Simulation summary

## GdVO4 (P4/nbm), -3% uniaxial strain along [110], other dimensions held
DFT-PBEsol results
magnetic moment: 1.17 Bohr magnetons per atom

## Cu2CoSiSe4 (Fmm2)
DFT-HSE06 results
magnetic moment: 0.00 Bohr magnetons per atom

## CuBrCl (P21/m), on the lattice of AgBrCl
r2SCAN+D3(BJ) results
magnetic moment: 0.33 Bohr magnetons per atom

## Sr2CuI6 (C2/m)
PBEsol+SOC results
magnetic moment: 0.05 Bohr magnetons per atom

## WPt2Ni (P4/mmm)
WC results
remark: doubtful: the smearing may have much effect on the result
magnetic moment: 0.00 Bohr magnetons per atom

## Ti2MnVPt4 (Cmmm)
DFT-HSE06 results
magnetic moment: 0.85 Bohr magnetons per atom

## alpha-Sr2VO4 (I4/mmm), +3% biaxial strain in the (001) plane
optB88-vdW results
magnetic moment: 0.12 Bohr magnetons per atom

## Co2Ni4In2BC (I4/mmm)
r2SCAN+rVV10 results
magnetic moment: 0.24 Bohr magnetons per atom

## LaBiTiAlO6 (R3)
WC results
magnetic moment: 0.09 Bohr magnetons per atom

## NbMo2CrO6 (R3)
MS1 results
magnetic moment: 0.30 Bohr magnetons per atom

## VPt2S6 (C2/m)
DFT (LDA) results
magnetic moment: 0.11 Bohr magnetons per atom

## 1T-VTe2 (P-3m1), +2.25% shear strain between [1-100] and [11-20]
rVV10 results
magnetic moment: 0.40 Bohr magnetons per atom

## Fe2Pt3Ni (C2/m)
rev-vdW-DF2 results
magnetic moment: 1.31 Bohr magnetons per atom

## NaTbO2 (I41/amd), +1% biaxial strain in the (001) plane
PBEsol+U results
magnetic moment: 1.50 Bohr magnetons per atom

## CoNbO3 (R-3)
SCAN+rVV10 results
remark: not the ground state
magnetic moment: 0.40 Bohr magnetons per atom

## CeCuAl3 (Fmm2)
DFT-r2SCAN results
magnetic moment: 0.19 Bohr magnetons per atom